Computed values

We ran DFT-PBE on SrAl2HfO6 [Imm2] and found that its formation energy is -3.1 eV atom⁻¹.